Simulation summary

| crystal | case | theory | remark | mean harmonic wavenumber weighted by IR intensity [1/cm] |
|---|---|---|---|---|
| (101)-oriented alpha-cristobalite SiO₂ with 4.9 Q3 Si-OH surface sites per nm² | band of the Si-O stretch of OH bonded to Si (mixed with the motion of the slab's own bonds; the higher in wavenumber of 2 such; 2 modes per cell) at the reacting site after the step O-H* + SiMe2(NMe2)2 → O-SiMe(NMe2)2* + CH4, cell covering 1.6 square nanometres | rev-vdW-DF2 | such values missed their lab check in r2SCAN+rVV10; the product may have lower forms | 942 |